First-principles data

compound & symmetry & system & method & result \\
\hline
Ta3VW2 & P4/mmm & (110) surface, 6.8 Å film & DFT-r2SCAN & mean distance to the nearest neighbour 2.723 Å; distance between the film's outermost nuclei 4.482 Å; shortest distance between two atoms 2.667 Å \\
NbNi2Te2Se & P21/m & two-dimensional (2D) nanosheet, 1L & r2SCAN+D3(BJ) & mean distance to the nearest neighbour 2.484 Å; height between the outermost atoms 3.822 Å; lattice constant a 3.534 Å; lattice constant b 10.72 Å \\
(10-10)-oriented Mo2GaC MAX phase surface & P63/mmc & 10.5 Å thin film & DFT-r2SCAN & mean distance to the nearest neighbour 2.225 Å; distance between the film's outermost nuclei 9.251 Å; shortest distance between two atoms 2.026 Å \\
(001)-oriented Ir2Co5 surface & C2/m & 11.2 Å thin film & DFT-r2SCAN & mean distance to the nearest neighbour 2.484 Å; distance between the film's outermost nuclei 10.21 Å; shortest distance between two atoms 2.385 Å \\
(100)-oriented RuRh3 surface & I4/mmm & 5.7 Å thin film & DFT-r2SCAN & mean distance to the nearest neighbour 2.616 Å; distance between the film's outermost nuclei 3.707 Å; shortest distance between two atoms 2.602 Å \\
Nb3Au2 & - & (110) film, about 10 Å thick, with V for the outermost Nb & DFT-PBEsol & mean distance to the nearest neighbour 2.583 Å; height between the outermost atoms 7.187 Å; distance from a replaced site to the nearest atom of the rest of the film 2.487 Å \\
Hf2Pt3 & I4/mmm & (001) surface, 7.3 Å film & DFT-r2SCAN & mean distance to the nearest neighbour 2.792 Å; distance between the film's outermost nuclei 5.886 Å; shortest distance between two atoms 2.755 Å \\
(001)-oriented Sc2GeTe4 surface & P-1 & 19.2 Å thin film & DFT-r2SCAN & mean distance to the nearest neighbour 2.815 Å; distance between the film's outermost nuclei 19.09 Å; shortest distance between two atoms 2.668 Å \\
Y2ZrAs3 & I4/mmm & (110) surface, 11.3 Å film & DFT-r2SCAN & mean distance to the nearest neighbour 2.758 Å; distance between the film's outermost nuclei 8.868 Å; shortest distance between two atoms 2.594 Å \\
(100)-oriented Cs2TlSb surface & Imm2 & 9.2 Å thin film & DFT-r2SCAN & mean distance to the nearest neighbour 3.318 Å; distance between the film's outermost nuclei 9.521 Å; shortest distance between two atoms 2.783 Å \\
(110)-oriented Nb2VW surface & Fm-3m & 6.7 Å thin film & DFT-r2SCAN & mean distance to the nearest neighbour 2.726 Å; distance between the film's outermost nuclei 4.515 Å; shortest distance between two atoms 2.684 Å \\
(10-10)-oriented Y3RhGa3Si2 surface & P-62m & 11.8 Å thin film & DFT-r2SCAN & mean distance to the nearest neighbour 2.685 Å; distance between the film's outermost nuclei 10.62 Å; shortest distance between two atoms 2.590 Å \\
calcium nitride (Ca3N2) & P-3m1 & (11-20) surface plane, 9.6 Å thin film & DFT-HSE06 & mean distance to the nearest neighbour 2.314 Å; distance between the film's outermost nuclei 8.109 Å; shortest distance between two atoms 2.254 Å \\
(101)-oriented L10 NbIr surface & - & 11.4 Å thin film & DFT-r2SCAN & mean distance to the nearest neighbour 2.674 Å; distance between the film's outermost nuclei 9.384 Å; shortest distance between two atoms 2.659 Å \\
(001)-oriented Cu2RhSe4 surface & P2/m & 5.7 Å thin film & DFT-r2SCAN & mean distance to the nearest neighbour 2.307 Å; distance between the film's outermost nuclei 3.384 Å; shortest distance between two atoms 2.281 Å \\
(010)-oriented Li2NiO3 surface & C2/m & 12.6 Å thin film & DFT-PBEsol & mean distance to the nearest neighbour 1.889 Å; distance between the film's outermost nuclei 11.50 Å; shortest distance between two atoms 1.726 Å \\
(110)-oriented Ba2SrMg surface & P4/mmm & 12.2 Å thin film & DFT-r2SCAN & mean distance to the nearest neighbour 3.781 Å; distance between the film's outermost nuclei 9.443 Å; shortest distance between two atoms 3.602 Å \\
(110)-oriented thortveitite-type scandium pyrogermanate surface & - & 15.4 Å thin film & DFT-HSE06 & mean distance to the nearest neighbour 1.800 Å; distance between the film's outermost nuclei 14.65 Å; shortest distance between two atoms 1.716 Å \\
(110)-oriented AgBiF4 surface & I41md & 10.8 Å thin film & DFT-PBEsol & mean distance to the nearest neighbour 2.203 Å; distance between the film's outermost nuclei 9.435 Å; shortest distance between two atoms 2.122 Å \\
(100)-oriented CaPtAuAl2 surface & P4/nmm & 4.3 Å thin film & DFT-r2SCAN & mean distance to the nearest neighbour 2.558 Å; distance between the film's outermost nuclei 3.061 Å; shortest distance between two atoms 2.425 Å \\
(110)-oriented CaY3Bi4 surface & P2/c & 11.2 Å thin film & DFT-r2SCAN & mean distance to the nearest neighbour 3.091 Å; distance between the film's outermost nuclei 10.24 Å; shortest distance between two atoms 3.004 Å \\
(001)-oriented La3PSe2 surface & Immm & 12.8 Å thin film & DFT-r2SCAN & mean distance to the nearest neighbour 2.968 Å; distance between the film's outermost nuclei 10.93 Å; shortest distance between two atoms 2.855 Å \\
Sc2NbZn & P4/mmm & (110) surface, 8.7 Å film & DFT-r2SCAN & mean distance to the nearest neighbour 2.788 Å; distance between the film's outermost nuclei 6.812 Å; shortest distance between two atoms 2.768 Å \\
(11-20)-oriented MgCdZn2Te4 surface & P3m1 & 4.4 Å thin film & DFT-HSE06 & mean distance to the nearest neighbour 2.644 Å; distance between the film's outermost nuclei 2.924 Å; shortest distance between two atoms 2.581 Å \\